Simulation summary

Task: estimate the PBEsol ΔSCF on r2SCAN+rVV10 geometries result for a C atom (bonded to 2 F and C; one of 2 alike) of intact adsorbed hexafluorobutadiene on fluorinated monoclinic HfO<sub>2</sub>(-111) with a surface F density of 18.3 × 10¹⁴ cm⁻² (coverage = 0.76/nm2) (remark: not checked against measurements; the surface is metastable, as it has a lower form).
Answer: BE(C 1s) − BE(C 1s, C bonded to 2 F and C in C<sub>4</sub>F<sub>6</sub> gas) -0.51 eV

Task: estimate the r2SCAN ΔSCF result for Au in an interstitial position in 4H-silicon carbide (4H polytype, charge +1, on the Si site with 4 C at 1.89 to 1.90 Å, atom: C with 3 Si at 1.80 to 1.82 Å and 1 Au at 2.05 Å, 2.1 Å from the defect) (remark: such values missed their lab check).
Answer: ΔE<sub>B</sub>(C 1s) relative to the same site in the perfect lattice -0.61 eV, C 1s core-level shift with respect to the site-averaged pristine bulk value -0.58 eV, C 1s BE shift due to initial-state effects, relative to the same lattice site in the pristine bulk -0.45 eV and final-state contribution to the C 1s core-level shift relative to the same site in the perfect crystal -0.16 eV

Task: estimate the RPBE ΔSCF on r2SCAN+rVV10 geometries result for a C atom (bonded to H and 2 C, and to Ta of the surface; C-C 1.38 to 1.46 Å, C-surface Ta 2.74 Å; one of 2 alike) of intact adsorbed CoCp2 on clean, distorted cubic TaN(100) surface (coverage = 0.65/nm2) (remark: not checked against measurements; the thin slab distorts; the surface is metastable, as it has a lower form; partly dissociated, with a bond stretched by over 18%; the slab is probably too thin, so it may be 0.4 eV off).
Answer: work-function-corrected C 1s binding energy shift vs. C with 4 bonded H neighbours in CH<sub>4</sub> vapour (Φ of the adsorbate-free surface added) -3.21 eV

Q: What does HSE06 ΔSCF on r2SCAN+rVV10 geometries give for a C atom (bonded to H and 2 C; one of 5 alike) of intact adsorbed aniline on hydroxylated monoclinic ZrO2(-111), with 4.5 bridging OH per nm² (coverage 0.75 per nm²) (remark: not checked against measurements; a bond of the surface opens)?
A: The core-level C 1s binding-energy shift relative to C bonded to H and 2 C in gaseous aniline, a mean over 5 such atoms is -0.60 eV.

Q: What does HSE06 ΔSCF on r2SCAN geometries give for As on Ga's site next to C on As's site in zinc-blende GaAs (space group F-43m) (charge +1, atom: C with 1 As at 2.01 Å and 3 Ga at 2.12 Å, part of the defect) (remark: such values missed their lab check; one k-point can split like atoms by about 0.3 eV)?
A: The C 1s BE shift referenced to the carbon-on-arsenic defect with charge -1 is 1.35 eV.

Task: estimate the HSE06 ΔSCF on r2SCAN+rVV10 geometries result for a C atom (in C2H6In; bonded to 3 H and In; one of 2 alike) of the adsorbed product of the step O-H* + InMe3 → O-InMe2* + CH4 on hydroxylated wurtzite ZnO(10-10), with 3.0 terminal OH, 3.0 bridging OH and 3.0 H2O per nm² (coverage 0.75 per nm²) (remark: not checked against measurements; the product may have lower forms).
Answer: C 1s core-level shift (CLS) referenced to C with 3 H and one In as bonded neighbors in the free TMIn molecule -0.62 eV

Task: estimate the PBEsol ΔSCF on r2SCAN+rVV10 geometries result for a C atom (bonded to 3 H and C; one of 2 alike) of intact adsorbed acetylacetone (enol) on bare Cu(111) surface (coverage = 1.14/nm2) (remark: not checked against measurements).
Answer: core-level C 1s binding-energy shift (relative to C bonded to 3 H and C in gaseous Hacac, a mean over 2 such atoms, after adding the adsorbate-free surface's work function) -1.26 eV

Q: What does RPBE ΔSCF on r2SCAN+rVV10 geometries give for a C atom (bonded to 2 H, C and Ga, and to W of the surface; one of 3 alike) of intact adsorbed GaEt3 on bare W(110) surface (coverage = 0.88/nm2) (remark: not checked against measurements; at best metastable, as a reacted form is lower)?
A: The core-level C 1s binding-energy shift (relative to C bonded to 2 H, C and Ga in gaseous GaEt3, after adding the adsorbate-free surface's work function) is -1.06 eV.

Q: What does PBEsol ΔSCF on r2SCAN+rVV10 geometries give for a C atom (bonded to H and 2 C; one of 5 alike) of intact adsorbed aniline on bare NiAl(110) surface (coverage = 1.08/nm2) (remark: not checked against measurements)?
A: The core-level C 1s binding-energy shift (relative to C bonded to H and 2 C in gaseous aniline, a mean over 5 such atoms, after adding the adsorbate-free surface's work function) is -0.50 eV.

Task: estimate the PBEsol ΔSCF on r2SCAN+rVV10 geometries result for a C atom (bonded to 3 H and C; one of 2 alike) of intact adsorbed iPrOH on bare Al(111) surface (coverage = 0.91/nm2) (remark: not checked against measurements; the hole is probably overscreened in this small cell; a charge-transfer final state, so the main line may lie higher).
Answer: core-level C 1s binding-energy shift (relative to C bonded to 3 H and C in gaseous iPrOH, a mean over 2 such atoms, after adding the adsorbate-free surface's work function) -0.43 eV

Q: What does PBEsol ΔSCF on r2SCAN+rVV10 geometries give for a C atom (in CH3AlCl; bonded to 3 H and Al) of the adsorbed product of the step O-H* + AlMe2Cl → O-AlMeCl* + CH4 on hydroxylated hexagonal La2O3(0001), with 10.0 OH per nm² (coverage 0.83 per nm²) (remark: not checked against measurements; one of several forms of this termination; the surface is metastable, as it has a lower form; the product may have lower forms; a little less sure, as it converged slowly)?
A: The C 1s core-level shift with respect to C bound to 3 H and Al in gaseous dimethylaluminum chloride is -2.37 eV.

Q: What does r2SCAN ΔSCF on r2SCAN+rVV10 geometries give for a C atom (bonded to 3 C; 3.8 Å above the adsorbate-free surface's top heavy atom) of intact adsorbed Mg(EtCp)2 on hydroxylated α-Al<sub>2</sub>O<sub>3</sub>(0001) (15.3 bridging OH/nm²) (coverage = 0.73/nm2) (remark: not checked against measurements; partly dissociated, with a bond stretched by over 18%)?
A: The core-level C 1s binding-energy shift (relative to C bonded to 3 C and Mg in gaseous Mg(EtCp)2) is -3.11 eV, the initial-state part of the C 1s shift (relative to C bonded to 3 C and Mg in gaseous Mg(EtCp)2) is -2.24 eV and the final-state (screening) part of the C 1s shift (relative to C bonded to 3 C and Mg in gaseous Mg(EtCp)2) is -0.87 eV.